DFT results

| Crystal | Case | Method | Remark | Result |
|---|---|---|---|---|
| aminated m-HfO₂(001) slab carrying bridge-bonded NH₂ (3.8 nm⁻²) and bridge-bonded OH (3.8 nm⁻²) | reaction O-H* + MoO2Cl2 → O-MoO2Cl* + HCl, 1.06 nm² periodic slab, gas held at 10 Pa | transition-state theory on rev-vdW-DF2//r2SCAN+rVV10 | this method missed its lab check on sticking probabilities; a lower path may exist; the products lie above the transition state; the saddle may be that of another motion; the slab has a lower form; with estimated vibrations | log10(k/s⁻¹) from the adsorbed state at 250 °C 3.6 |
| TiN(100) (clean surface) | hydridodimethylaluminium adsorbed on a full inhibitor layer of butanethiol (bound by BuSH → C4H9S* + ½ H2; 5.6 per nm²), 1.78 nm² supercell | transition-state theory on r2SCAN+rVV10 | not checked against measurements; its electronic state is in doubt; the reference layer relaxed to a lower form; with estimated vibrations | log10(k_des/s⁻¹) for molecular desorption at 150 °C 12.7 |